Calculated properties

rev-vdW-DF2 on r2SCAN+rVV10 geometries run on SiO₂ (amorphous, low density), one HF molecule, passing through a ring of 11 Si and 11 O at one periodic cell's bottleneck, centred 2.4 Å from the nearest atom of the undisturbed structure, closest contact 1.67 Å between H of the gas and O of the glass (remark: not checked against measurements; the glass is a bond-switching model; one of the path's saddles is unconfirmed, so the barrier may be too low) finished: E_TS − E_gas for permeation (TS: highest point of the easiest path through the glass, gas: free-gas reference state) = -0.09 eV, diffusion barrier (highest point on the lowest-barrier path through the glass, relative to the lowest-energy site) = 0.33 eV
r2SCAN on r2SCAN+rVV10 geometries run on hydrogenated amorphous silicon carbonitride (SiCN:H) with 39% H (modelled as Si36N22C28H54), one Ar atom (remark: not checked against measurements; the glass is a bond-switching model; in some cells the top is approximate, as no saddle converged) finished: median permeation barrier over 5 cells (highest point on the lowest-barrier path through the glass, relative to the free gas) = 0.82 eV, activation energy for diffusion, from the most stable site to the top of the easiest path through the glass (median of 5 cells) = 0.76 eV